Calculated properties

Formula  Functional  Shortest bond from adsorbate Mo to surface N [Å]  Shortest bond from adsorbate Mo to surface Mo [Å]  Shortest bond from adsorbate C to surface Mo [Å]  Shortest bond from adsorbate H to surface Mo [Å]  Shortest bond from adsorbate N to surface Mo [Å]  Longest Mo-C bond length within the adsorbate [Å]
Mo(NH2)Cp2 adsorbed on Mo/N-terminated β-Mo2N(001)  rev-vdW-DF2  2.14  2.63  2.25  2.05  2.14  2.43